Simulation summary

compound, symmetry, case, method, remark, substitution energy [eV]
ordered Mg0.375Zn0.625O, "Pm, no. 6", "N dopant on an O site (N_O) (site 2 of 8), 1 out of 16", SevenNet-0 (machine-learned potential), -, 4.18
NiPS, P213, "Se substituting for S, 1 in 8", GGA-PBE, -, 0.32
ordered Mg0.75Cd0.25S, "R3m, no. 160", "In dopant on a Cd site (In_Cd), -1.5% biaxial strain in the (111) plane, 1/4 doping", PBEsol+D3, doubtful: it includes the strain energy of another functional's geometry, 1.10
Sn2SSe3, P2/m, "P substituting for S, 1 in 4", PET-OMat-S+D3(BJ) (machine-learned potential), doubtful: it relaxed to a cell whose proportions differ from the given one's by over 8%, 1.71
GeSi2N4, "Pm, no. 6", "Al dopant on a Ge site (Al_Ge) (site 1 of 2), 1 out of 4", SevenNet-0 (machine-learned potential), -, -1.49
rock-salt TiN, Fm-3m, "O substituting for N, 1 in 16", SevenNet-l3i5 (machine-learned potential), -, -1.35
tantalum(IV) carbide, "P63mc, no. 186", "N dopant on a C site (N_C) (site 1 of 2), 1 out of 16", GGA-PBE, doubtful, -1.47
Ti2SiGe, P2/m, "Ga substituting for Ge, under +1.5% of biaxial strain in the (001) plane (on the ordered crystal's own axes), 1 in 6", GGA-PBEsol, -, 0.00
Zr3Si5C8, P-4, "P substituting for Si (site 4 of 4), 1 in 10", GGA-PBE, doubtful: it includes the strain energy of another functional's geometry, 1.40
ordered Hf0.5Zr0.5SSe, "P3m1, no. 156", "Cl dopant on a S site (Cl_S) (next to 3 Hf), 1 out of 8", r2SCAN+rVV10, doubtful: it includes the strain energy of another functional's geometry, 0.13
ordered TaW0.5Mo0.5S4, "P1, no. 1", "Cl dopant on a S site (Cl_S) (site 2 of 8), 1 out of 16", PBE+D3(BJ), -, -0.34
YSc3AlN5, Cm, "C substituting for N (next to 4 Sc and 2 Y), 1 in 15", r²SCAN, -, 4.34
tetragonal dizinc titanate, -, "Bi dopant on a Ti site (Bi_Ti), 1 out of 4", GGA-PBEsol, -, 7.17
MgH2O2, -, "Li dopant on a Mg site (Li_Mg) in a sheet, 1 out of 7", r²SCAN, doubtful: it includes the strain energy of another functional's geometry, 4.74
ordered Ga0.75Al0.25As0.75Sb0.25, "P3m1, no. 156", "Sn dopant on a Ga site (Sn_Ga) (site 3 of 3), 1 out of 12", PET-OMAD-S (machine-learned potential), -, 0.69
YSc2N3, "C2/m, no. 12", "O dopant on a N site (O_N) (site 3 of 4), 1 out of 12", GGA-PBE, -, -3.20
TaSe2, -, "V substituting for Ta in a sheet, 1 in 12", MACE-MPA-0 (machine-learned potential), -, 0.10
titanium aluminium carbide 312, "P63/mmc, no. 194", "Si dopant on a C site (Si_C), 1 out of 16", RPBE, doubtful: it includes the strain energy of another functional's geometry, 3.55
ordered TaMoS2.5Te1.5, "Cm, no. 8", "P dopant on a S site (P_S) (site 3 of 5), 1 out of 10", PET-MAD-S 1.6 (machine-learned potential), doubtful: it includes the strain energy of another functional's geometry, 1.94
BaMg2P2, "P-3m1, no. 164", "Ag dopant on a Mg site (Ag_Mg), 1 out of 12", DFT-LDA, doubtful: it includes the strain energy of another functional's geometry, 1.99
SnCuO2, "P4mm, no. 99", "Al dopant on a Cu site (Al_Cu), 1 out of 8", DFT-LDA, doubtful: it includes the strain energy of another functional's geometry, -4.46
TiTaAl6, "P4/mmm, no. 123", "Sn dopant on an Al site (Sn_Al) (next to 8 Al, 2 Ta and 2 Ti), 1 out of 24", revTPSS, doubtful: it includes the strain energy of another functional's geometry, 0.42
Si2C3, "I-4m2, no. 119", "F dopant on a C site (F_C) (site 4 of 4), 1 out of 30", GGA-PBE, doubtful, 1.21
ordered Mg0.5Zn0.5Sn2O5, "Amm2, no. 38", "In dopant on a Sn site (In_Sn) (site 1 of 2), 1 out of 12", PBE+D3(BJ), doubtful: it includes the strain energy of another functional's geometry, 1.73
fluorite-type cobalt disilicide, -, "Pt dopant on a Co site (Pt_Co), 1 out of 8", PET-OMat-S (machine-learned potential), -, -0.06
Pd, Fm-3m, "Ru substituting for Pd, 1 in 27", SevenNet-0 (machine-learned potential), -, 0.72
ordered W0.5Mo0.5Ge0.5Si1.5, "P4mm, no. 99", "Ga dopant on a Ge site (Ga_Ge), 1 out of 4", PET-OMAD-S (machine-learned potential), -, -0.07
TiPtSe3Te, -, "I dopant on a Te site (I_Te) in a sheet, 1 out of 6", GGA-PBE, doubtful: it includes the strain energy of another functional's geometry, -0.04
calcite-type ScBO3, R-3c, "Ge substituting for B, 1 in 8", GGA-PBEsol, doubtful: it includes the strain energy of another functional's geometry, 4.64
SnGe2O6, "C2, no. 5", "Ta dopant on a Sn site (Ta_Sn), 1 out of 4", PET-OMat-S (machine-learned potential), -, -4.28
Ta2W3CN4, P-6m2, "O substituting for C, 1 in 4", GGA-PBEsol, -, -2.68
alpha-Si3N4, P31c, "Se substituting for N (site 1 of 4), 1 in 16", AM05, doubtful: it includes the strain energy of another functional's geometry, 6.65